First-principles data

Q: What does r2SCAN give for Ir₂HfSi (P6₃/mmc)?
A: The energy of formation is -0.92 eV/atom.

Q: What does r2SCAN give for CsCu₂IBr₂ (Cmcm)?
A: The energy of formation is -0.89 eV/atom.

Q: What does HSE06 give for lutetium scandate (Ibca)?
A: The energy of formation is -3.69 eV/atom.

Task: estimate the r2SCAN result for Mn6GaSn (P-6m2).
Answer: energy of formation -0.08 eV/atom

Task: estimate the PBEsol result for RhTe₃ (Pnnm).
Answer: energy of formation -0.34 eV/atom

Task: estimate the r2SCAN result for ScAu₂GaSi (I4mm).
Answer: energy of formation -0.43 eV/atom

Task: estimate the PBE result for NdTeCl (P4/nmm).
Answer: energy of formation -1.84 eV/atom

Q: What does r2SCAN give for MnNi₄RuPt₂ (I4/mmm)?
A: The energy of formation is -0.17 eV/atom.

Task: estimate the r2SCAN+rVV10 result for NbTe₂I₂ (P1̄).
Answer: energy of formation -0.47 eV/atom

Task: estimate the r2SCAN+U result for K₃Fe₂F₇ (I4/mmm).
Answer: energy of formation -2.82 eV/atom

Task: estimate the r2SCAN result for Pb₂VTcO₆ (P4/mbm).
Answer: energy of formation -1.79 eV/atom

Q: What does r2SCAN give for KNa2LiBe2F8 (P-3m1)?
A: The energy of formation is -3.29 eV/atom.